DFT results

1. C4H5EuN2O7S (P2_1/c): r2SCAN+rVV10 states at the Fermi level per eV per atom of its element (Eu 5d) 0.014, states at the Fermi level per eV per atom of its element (Eu 4f) 2.10, states at the Fermi level per eV per atom of its element (C 2p) 0.13, states at the Fermi level per eV per atom of its element (O 2p) 0.034, states at the Fermi level per eV per atom of its element (N 2p) 0.021, states at the Fermi level per eV per atom of its element (H 1s) 0.00
2. HfV2Al4 (I4/mmm): r2SCAN states at the Fermi level per eV per atom of its element (Hf 5d) 0.69, states at the Fermi level per eV per atom of its element (V 3d) 0.32, states at the Fermi level per eV per atom of its element (Al 3p) 0.078
3. Ir2RuLa4 (C2/m): r2SCAN states at the Fermi level per eV per atom of its element (La 5d) 0.54, states at the Fermi level per eV per atom of its element (La 4f) 0.051, states at the Fermi level per eV per atom of its element (Ru 4d) 0.18, states at the Fermi level per eV per atom of its element (Ir 5d) 0.17
4. Pd2TeSe3 (C2/m): r2SCAN+rVV10 states at the Fermi level per eV per atom of its element (Pd 4d) 0.30, states at the Fermi level per eV per atom of its element (Te 5s) 0.028, states at the Fermi level per eV per atom of its element (Te 5p) 0.37, states at the Fermi level per eV per atom of its element (Se 4p) 0.41
5. IrFeZrSc (F-43m): r2SCAN states at the Fermi level per eV per atom of its element (Sc 3d) 0.17, states at the Fermi level per eV per atom of its element (Zr 4d) 0.24, states at the Fermi level per eV per atom of its element (Fe 3d) 0.45, states at the Fermi level per eV per atom of its element (Ir 5d) 0.16
6. Ba3CaPt2O9 (C2/c): r2SCAN states at the Fermi level per eV per atom of its element (Ba 5d) 0.083, states at the Fermi level per eV per atom of its element (Ca 3d) 0.036, states at the Fermi level per eV per atom of its element (Pt 5d) 1.25, states at the Fermi level per eV per atom of its element (O 2p) 0.41
7. Ca2Ba3Sb4 (C2/m): r2SCAN+rVV10 states at the Fermi level per eV per atom of its element (Ba 5d) 0.052, states at the Fermi level per eV per atom of its element (Ca 3d) 0.021, states at the Fermi level per eV per atom of its element (Sb 5s) 0.007, states at the Fermi level per eV per atom of its element (Sb 5p) 0.075
8. Rh6MnSc (P4/mmm): r2SCAN states at the Fermi level per eV per atom of its element (Sc 3d) 0.32, states at the Fermi level per eV per atom of its element (Mn 3d) 0.38, states at the Fermi level per eV per atom of its element (Rh 4d) 0.83